Calculated properties

formula  system  theory  remark  log10 of the uptake selectivity for W(110) over Si3N4 (ratio of rates) at 250 °C  log10 of the uptake selectivity for W(110) over Si3N4 (ratio of rates) at 400 °C  log10 of the uptake selectivity for W(110) over Si3N4 (ratio of rates) at 550 °C
bare W(110) against amorphous Si3N4 having 4.3 NH2 and 4.3 NH sites per nm²  initial uptake of MoF6 after the inhibitor aniline (100 Pa; a layer with a one-molecule gap in each cell wherever it stays), gas-phase precursor at a pressure of 10 Pa  transition-state theory on r²SCAN+rVV10 (no better than guessing on published processes)  this method missed its lab check on sticking probabilities; first steps on ideal surfaces, not a film's selectivity; one patch of a glass that a learned potential made; the slab has a lower form; this approach missed its lab check on selectivity; uptake on W(110) is rough  0.2  1.0  1.7